Computed values

AlB4P3As2 [R3m], Ge substituting for P (site 1 of 3), 1 in 12
functional: LDA
remark: doubtful: it includes the strain energy of another functional's geometry
substitution energy: 1.35 eV

orthorhombic Sr2Ag4GaSn3 [C222], In-on-Sn substitution (In_Sn) (4-fold site), 1 out of 9
functional: GGA-PBEsol
substitution energy: 0.18 eV